DFT results

gaseous CH2FCH2 (name: 2-fluoroethyl radical) was studied in ωB97X-D3(BJ), where its lowest net Hirshfeld charge on any CH<sub>2</sub> fragment equals 0.02 e, its highest Hirshfeld charge on any CH<sub>2</sub> group equals 0.11 e, its F partial atomic charge (Hirshfeld) equals -0.13 e, its minimum Hirshfeld spin population on a single CH<sub>2</sub> group equals 0.14, its maximum Hirshfeld α − β electron population of any one CH<sub>2</sub> group equals 0.85 and its F Hirshfeld spin population equals 0.01.